When Zr-site Zn (Zn_{Zr}) in m-zirconia (total magnetic moment 2 μB for q = +2 and 1 μB for q = +1) is calculated with DFT-HSE06 (remark: the same atoms are lower as another defect; one charge is never the lowest (negative U); the host also self-traps holes; from an extrapolated curve; such barriers missed their lab check, and real ones can be far lower), the classical activation energy for hole capture at charge +1, from the CC diagram is 0.07 eV and the hole capture barrier from Marcus theory (initial charge state +1) is 0.07 eV.
We ran HISS on Hf-site Sr adjacent to Li in an interstitial position (Sr_{Hf}–Li_{i}) in monoclinic hafnium oxide [No. 14] (total magnetic moment 0 μB for q = +1 and 1 μB for q = 0) (remark: one charge is never the lowest (negative U); the carrier changes its orbital on the way; one vibration describes it poorly; from an extrapolated curve; such barriers missed their lab check, and real ones can be far lower) and found that its classical electron trapping barrier from configuration-coordinate potential energy curves, defect charge +1 before capture is 0.01 eV and its Eb (Marcus), electron capture, q = +1 is 0.03 eV.
When Rh on Ge's site in rutile GeO2 [P42/mnm] (net spin 2 μB at charge +1 and 1 μB at charge 0) is calculated with DFT-r2SCAN (remark: such barriers missed their lab check, and real ones can be far lower), the classical electron trapping barrier from configuration-coordinate potential energy curves, defect charge +1 before capture is 1.03 eV, the Eb (Marcus), electron capture, q = +1 is 1.14 eV, the classical activation energy for hole capture at charge 0, from the CC diagram is 0.05 eV and the hole capture barrier from Marcus theory (initial charge state 0) is 0.05 eV.
When Hf-site Mg adjacent to H in an interstitial position (Mg_{Hf}–H_{i}) in ordered Hf0.5Zr0.5O2 [No. 7] (total spin moment of 1 μB in the 0 charge state and 0 μB in the -1 charge state, with a metastable structure in the 0 charge state) is calculated with DFT-HSE06 (remark: one charge is never the lowest (negative U); such barriers missed their lab check, and real ones can be far lower), the classical electron trapping barrier from configuration-coordinate potential energy curves, defect charge 0 before capture is 1.42 eV.
When an As monovacancy adjacent to H in an interstitial position (V_{As}–H_{i}) in zinc-blende gallium arsenide (magnetic moment 0 μB in charge state 0 and 1 μB in charge state -1, metastable configuration in charge states 0 and -1) is calculated with DFT-HSE06 (remark: one charge is never the lowest (negative U); such barriers missed their lab check, and real ones can be far lower), the classical electron trapping barrier from configuration-coordinate potential energy curves, defect charge 0 before capture is 0.06 eV.
When Ti-site Co (Co_{Ti}) in rutile (titanium dioxide) (total spin moment of 1 μB in the 0 charge state and 2 μB in the -1 charge state, with a metastable structure in the -1 charge state) is calculated with DFT-r2SCAN (remark: the same atoms are lower as another defect; a lower electronic state was found; depends on the cell's size; such barriers missed their lab check, and real ones can be far lower), the classical electron trapping barrier from configuration-coordinate potential energy curves, defect charge 0 before capture is 0.13 eV and the Eb (Marcus), electron capture, q = 0 is 0.14 eV.
We ran DFT-HSE06 on O-site F adjacent to H in an interstitial position (F_{O}–H_{i}) in zincite (zinc oxide) (total magnetic moment 1 μB for q = +1 and 0 μB for q = 0) (remark: one charge is never the lowest (negative U); the pair isn't bound at some charges; one vibration describes it poorly; from an extrapolated curve; such barriers missed their lab check, and real ones can be far lower) and found that its classical activation energy for hole capture at charge 0, from the CC diagram is 0.00 eV.
We ran DFT-HSE06 on C-site F (F_{C}) in 3C-silicon carbide (total magnetic moment 0 μB for q = +3 and 1 μB for q = +2) (remark: such barriers missed their lab check, and real ones can be far lower) and found that its classical electron trapping barrier from configuration-coordinate potential energy curves, defect charge +3 before capture is 1.90 eV, its Eb (Marcus), electron capture, q = +3 is 1.28 eV, its classical activation energy for hole capture at charge +2, from the CC diagram is 0.85 eV and its hole capture barrier from Marcus theory (initial charge state +2) is 1.24 eV.
When Au on Ga's site in β-Ga2O3 [C2/m] (on the Ga site with 6 O neighbours at a mean 2.00 Å, net spin 0 μB at charge +2 and 1 μB at charge +1) is calculated with DFT-HSE06 (remark: the host also self-traps holes; such barriers missed their lab check, and real ones can be far lower), the classical activation energy for hole capture at charge +1, from the CC diagram is 0.00 eV and the hole capture barrier from Marcus theory (initial charge state +1) is 0.00 eV.
When O in an interstitial position (O_{i}) in wurtzite aluminum nitride (total spin moment of 1 μB in the -1 charge state and 0 μB in the -2 charge state, with a metastable structure in the -2 charge state) is calculated with DFT-r2SCAN (remark: one charge is never the lowest (negative U); one vibration describes it poorly; such barriers missed their lab check, and real ones can be far lower), the classical electron trapping barrier from configuration-coordinate potential energy curves, defect charge -1 before capture is 0.07 eV, the Eb (Marcus), electron capture, q = -1 is 0.09 eV, the classical activation energy for hole capture at charge -2, from the CC diagram is 1.00 eV and the hole capture barrier from Marcus theory (initial charge state -2) is 0.16 eV.
When Si-site B adjacent to a Si antisite on the N site (B_{Si}–Si_{N}) in beta-silicon nitride (on N bonded to 3 Si at 1.74 Å on average, magnetization 1 μB per cell at charge -1 and 0 μB per cell at charge -2, not the lowest-energy form at charge -1) is calculated with DFT-r2SCAN (remark: one charge is never the lowest (negative U); the same atoms are lower as another defect; such barriers missed their lab check, and real ones can be far lower), the classical electron trapping barrier from configuration-coordinate potential energy curves, defect charge -1 before capture is 0.45 eV, the Eb (Marcus), electron capture, q = -1 is 0.35 eV and the hole capture barrier from Marcus theory (initial charge state -2) is 1.07 eV.
When Te on a lattice site adjacent to C in an interstitial position (Te_{Si}–C_{i}) in diamond cubic silicon [No. 227] (total magnetic moment 1 μB for q = +1 and 0 μB for q = 0) is calculated with DFT-HSE06 (remark: such barriers missed their lab check, and real ones can be far lower), the classical electron trapping barrier from configuration-coordinate potential energy curves, defect charge +1 before capture is 1.15 eV, the Eb (Marcus), electron capture, q = +1 is 0.50 eV and the hole capture barrier from Marcus theory (initial charge state 0) is 0.61 eV.
When Cd-site Cr (Cr_{Cd}) in cubic cadmium telluride (total magnetic moment 4 μB for q = 0 and 5 μB for q = -1) is calculated with DFT-HSE06 (remark: the carrier changes its orbital on the way; such barriers missed their lab check, and real ones can be far lower), the classical electron trapping barrier from configuration-coordinate potential energy curves, defect charge 0 before capture is 0.00 eV, the Eb (Marcus), electron capture, q = 0 is 0.00 eV and the hole capture barrier from Marcus theory (initial charge state -1) is 2.03 eV.
We ran DD-r²SCAN on Zn-site Ge (Ge_{Zn}) in zinc-blende ZnSe [No. 216] (total magnetic moment 1 μB for q = +1 and 0 μB for q = 0) (remark: from an extrapolated curve; such barriers missed their lab check, and real ones can be far lower) and found that its classical electron trapping barrier from configuration-coordinate potential energy curves, defect charge +1 before capture is 0.41 eV.
We ran DFT-HSE06 on Pd on Ge's site in diamond-cubic Ge [Fd-3m] (net spin 1 μB at charge -1 and 0 μB at charge -2) (remark: the spin is unsure; the carrier changes its orbital on the way; such barriers missed their lab check, and real ones can be far lower) and found that its classical electron trapping barrier from configuration-coordinate potential energy curves, defect charge -1 before capture is 0.00 eV, its Eb (Marcus), electron capture, q = -1 is 0.00 eV and its hole capture barrier from Marcus theory (initial charge state -2) is 0.66 eV.
When a Si monovacancy adjacent to H in an interstitial position (V_{Si}–H_{i}) in zinc-blende Si0.5Ge0.5 (ordered alloy, total magnetic moment 1 μB for q = 0 and 2 μB for q = -1) is calculated with DFT-r2SCAN (remark: the spin is unsure; such barriers missed their lab check, and real ones can be far lower), the classical electron trapping barrier from configuration-coordinate potential energy curves, defect charge 0 before capture is 0.46 eV and the Eb (Marcus), electron capture, q = 0 is 0.58 eV.